First-principles data

Q: What does rev-vdW-DF2 give for S-site Ag in free-standing 2H-WS2 single layer (remark: a lower bound, as the guest's own compounds aren't counted; not checked against measurements)?
A: The defect formation energy in the neutral charge state, W-rich limit, bulk fcc Ag as the Ag reservoir is 2.47 eV and the defect formation energy in the neutral charge state, S-rich limit, bulk fcc Ag as the Ag reservoir is 3.72 eV.

Q: What does r2SCAN+rVV10 give for (W_MoV_Se) pair in suspended monolayer 2H-MoSe2 (remark: a lower bound, as the guest's own compounds aren't counted; not checked against measurements)?
A: The formation energy of the neutral defect, Mo-rich, relative to body-centred cubic W is 2.25 eV and the formation energy of the neutral defect, Se-rich, relative to body-centred cubic W is 1.22 eV.

Q: What does rev-vdW-DF2 give for Au on S's site in free-standing monolayer 2H-MoS2 (remark: not checked against measurements)?
A: The formation energy when neutral (from fcc Au and α-S) is 3.34 eV.

Task: estimate the r2SCAN+rVV10 result for Se-site S in free-standing 2H-WSe2 single layer (remark: a lower bound, as the guest's own compounds aren't counted; not checked against measurements).
Answer: neutral defect formation energy under W-rich conditions, with μ_S referenced to α-S -1.27 eV and neutral defect formation energy under Se-rich conditions, with μ_S referenced to α-S -0.46 eV

Q: What does rev-vdW-DF2 give for N on Te's site beside a vacancy of Te in the same plane in free-standing monolayer 2H-MoTe2 (remark: a lower bound, as the guest's own compounds aren't counted; not checked against measurements)?
A: The E^f(q = 0) at the Mo-rich limit, N chemical potential set by gaseous N2 is 2.46 eV and the E^f(q = 0) at the Te-rich limit, N chemical potential set by gaseous N2 is 2.99 eV.